Formula; Symmetry; Method; Result
Y4BSeS2; Cmmm; r²SCAN; "lattice constant a 7.977 Å; lattice constant b 11.13 Å; lattice constant c 3.897 Å; density 4.892 g/cm³; mean distance to the nearest neighbour 2.691 Å"
LaCo2Ga2; P4/nmm; r²SCAN; energy of formation -0.28 eV per atom